| formula | symmetry | system | theory | remark | result |
|---|---|---|---|---|---|
| AgAl6 | I4/mmm | neutral Al vacancy (site 3 of 3), 35-atom cell | HSEsol | - | DOS near E_F (about ±0.4 eV) 0.293 states/eV per atom |
| Ge7C | Pmm2 | P substituting for Ge (site 2 of 5), 14.3% P | AM05 | - | DOS near E_F (about ±0.4 eV) 0.208 states/eV per atom |
| Ti3InN2 | P63/mmc | neutral Ti-on-In antisite, 48-atom cell | HSE06 | - | DOS near E_F (about ±0.4 eV) 0.415 states/eV per atom |
| hexagonal Ga3Mg3Ru2 | P-62m | Pt at the Ru position, substituted fraction x = 1/6 | PBEsol | - | DOS near E_F (about ±0.4 eV) 0.465 states/eV per atom |
| tetragonal AlTi2 | I4/mmm | Zn at the Al position, substituted fraction x = 1/9 | HSE06 | - | DOS near E_F (about ±0.4 eV) 0.448 states/eV per atom |
| tetragonal MnNb2Ta2 | I4/mmm | Ti at the Ta position, substituted fraction x = 1/10 | r2SCAN | - | DOS near E_F (about ±0.4 eV) 0.891 states/eV per atom |
| MgRuIrSn | F-43m | - | r2SCAN | - | DOS near E_F (about ±0.4 eV) 0.398 states/eV per atom |
| Hf3Nb4C2N5 | Cm | - | HSE06 | - | DOS near E_F (about ±0.4 eV) 0.263 states/eV per atom |
| tetragonal LaSi4Sr | I-4m2 | - | HSE06 | - | DOS near E_F (about ±0.4 eV) 0.257 states/eV per atom |
| hexagonal C2HfTi3 | P63/mmc | neutral C self-interstitial, 48-atom supercell | r2SCAN+SOC | doubtful: the cells may differ in a second way, such as a distortion that only some of them made, so their differences needn't come from the stated change | DOS near E_F (about ±0.4 eV) 0.541 states/eV per atom |
| tetragonal Ca2CuRh3Sb4 | P-4m2 | - | HSE06 | - | DOS near E_F (about ±0.4 eV) 0.399 states/eV per atom |
| tetragonal BaGa2Pt2 | I4/mmm | K at the Ba position, substituted fraction x = 1/5 | SG4 | - | DOS near E_F (about ±0.4 eV) 0.517 states/eV per atom |
| tetragonal AsGaNi5 | P4/mmm | Co at the As position, substituted fraction x = 1/4 | r2SCAN | - | DOS near E_F (about ±0.4 eV) 0.694 states/eV per atom; spin polarization near the Fermi level -30.71 %; total spin magnetic moment of the cell 4.618 μ_B; maximum spin magnetic moment on a single atom 2.171 μ_B |
| hexagonal MoN6Ta5 | P-6 | - | PBEsol | - | DOS near E_F (about ±0.4 eV) 0.307 states/eV per atom |
| hexagonal Hf2Mo3N6Zr | P-62m | - | vdW-DF-C09 | - | DOS near E_F (about ±0.4 eV) 0.300 states/eV per atom |
| tetragonal CuIn2Nb | P4/mmm | Mo at the Nb position, substituted fraction x = 1/8 | HSE06 | - | DOS near E_F (about ±0.4 eV) 0.218 states/eV per atom |
| tetragonal Si3Y | I4/mmm | Hf at the Y position (site 1 of 2), Hf doping level: 12.5% | r2SCAN | - | DOS near E_F (about ±0.4 eV) 0.346 states/eV per atom |
| monoclinic IrLa8Pt2Ru | P2/m | neutral Ru-on-Pt antisite, 24-atom supercell | optB88-vdW | - | DOS near E_F (about ±0.4 eV) 0.937 states/eV per atom |
| La3Al2 | P4/mbm | Ga substituting for Al, 12.5% Ga | rMS-RPBEl | - | DOS near E_F (about ±0.4 eV) 1.200 states/eV per atom |
| rhombohedral S2Ta | R-3m | - | r2SCAN | - | DOS near E_F (about ±0.4 eV) 0.447 states/eV per atom |
| trigonal Pd3PtTe8 | P-3m1 | - | HSE06 | - | DOS near E_F (about ±0.4 eV) 0.366 states/eV per atom |
| tetragonal HfN4Ti2V | P4mm | neutral N monovacancy (next to 1 Hf, 1 Ti and 4 V), 32-atom supercell | PBEsol | - | DOS near E_F (about ±0.4 eV) 0.515 states/eV per atom |
| Cr2GaC MAX phase | P63/mmc | As substituting for Ga, 1 in 8 | PBEsol | - | DOS near E_F (about ±0.4 eV) 0.910 states/eV per atom; total spin magnetic moment of the cell 0.031 μ_B; maximum spin magnetic moment on a single atom 0.432 μ_B |
| tetragonal CaIr2Si2Sr | P4mm | neutral Ca monovacancy, 24-atom supercell | PBEsol | - | DOS near E_F (about ±0.4 eV) 0.483 states/eV per atom |
| rhombohedral BMg2Ni3 | R-3m | Pt at the Ni position, substituted fraction x = 1/12 | MS-PBEl | - | DOS near E_F (about ±0.4 eV) 0.417 states/eV per atom |
| tetragonal BLaPtRh2 | P4/mmm | neutral interstitial N, 30-atom supercell | HSE06 | - | DOS near E_F (about ±0.4 eV) 0.173 states/eV per atom |
| orthorhombic CoY3 | Pnma | - | r2SCAN | - | DOS near E_F (about ±0.4 eV) 1.070 states/eV per atom |
| trigonal Ge7Si2Sn3 | P3m1 | Al at the Sn position (next to 1 Ge and 3 Sn), substituted fraction x = 1/9 | HSE06 | doubtful | DOS near E_F (about ±0.4 eV) 0.058 states/eV per atom |
| hexagonal HfPdZn4 | P6/mmm | - | HISS | - | DOS near E_F (about ±0.4 eV) 0.238 states/eV per atom |
| tetragonal AuIr2Ta2 | P4/mbm | - | r2SCAN+D3(BJ)-ATM | - | DOS near E_F (about ±0.4 eV) 0.555 states/eV per atom |
| WCu4 | Pm | - | vdW-DF-cx | - | DOS near E_F (about ±0.4 eV) 0.585 states/eV per atom |
| tetragonal Nb4O5 | P42/nmc | Fe at the Nb position, substituted fraction x = 1/16 | r2SCAN | doubtful: the cells may be in different spin or electronic states, so their differences needn't come from the stated change | DOS near E_F (about ±0.4 eV) 0.214 states/eV per atom |